Compound & Space group & Case & Method & Remark & Adsorption energy per Cl atom relative to ½ Cl$_2$ (negative = bound, no ZPE) [eV] \\
\hline
cubic TiN & Fm$\bar{3}$m, cubic & freestanding 1.06-nm-thick (100)-oriented thin film, thickness: 5 atomic layers, adsorbate: Cl (ordered, top side only), coverage: 5.6 atoms/nm² & RPBE on rescaled r²SCAN geometries & not checked against measurements & -1.88 \\